DFT results

HfTaFe4 in F-43m, Nb substituting for Ta, 25% Nb by r2SCAN => density of states within about 0.4 eV of the Fermi level 0.725 states/eV per atom, spin polarisation near the Fermi level 2.62 %, net spin moment of the cell 29.02 μB, largest spin moment on one atom 2.376 μB
Ca3Au4Zn2In2 in No. 164, neutral In_Zn center, 33-atom host supercell by r2SCAN => density of states within about 0.4 eV of the Fermi level 0.456 states/eV per atom
Hf3Zr2N5 in No. 139, O_N center (next to 1 Hf and 5 Zr), sublattice concentration 1/25 by PBEsol => density of states within about 0.4 eV of the Fermi level 0.321 states/eV per atom
CrS2 in No. 205, Cl_S center, x_Cl = 6.25% by r2SCAN => density of states within about 0.4 eV of the Fermi level 0.176 states/eV per atom, spin polarisation near the Fermi level 46.99 %, net spin moment of the cell 17.28 μB, largest spin moment on one atom 2.892 μB